Calculations on N on O's site next to Ti on Zr's site in monoclinic ZrO2 (P21/c) (charge 0, spin 1/2, on the O site with 3 Zr at a mean 2.09 Å, about C1 symmetry, nucleus: Zr with 6 O at 2.03 to 2.28 Å and 1 N at 2.24 Å, 2.24 Å from the atom with the most spin) with HSE06 hybrid DFT (remark: hardly checked against measurements for such a metal; this charge is never the stable one; the isotropic part lacks core polarization) yield an axial ⁹¹Zr hyperfine coupling b (A∥ = a + 2b) of -0.48 MHz.
With r2SCAN on HSE06 geometries, we obtain for a La atom occupying a Zr lattice site (La_Zr) in hafnium zirconate (HfZrO4) (Pc, #7) (polar orthorhombic phase, Hf and Zr in alternate (001) planes, charge +1, spin 1, about C1 symmetry, nucleus: Zr with 7 O at 2.02 to 2.28 Å, 7.23 Å from the atom with the most spin) (remark: a lower, rearranged state exists; the defect's images may have set the spin's place; the isotropic part lacks core polarization; in a test radical the isotropic part was over 25% off the all-electron value) an axial ⁹¹Zr hyperfine coupling b (A∥ = a + 2b) of -0.42 MHz.